{"compound": "SrZnOS", "space_group": "I212121", "method": "r2SCANh", "net magnetization [μB/atom]": 0.0}
{"compound": "LiCoO2", "space_group": "No. 33", "method": "r²SCAN", "net magnetization [μB/atom]": 0.0}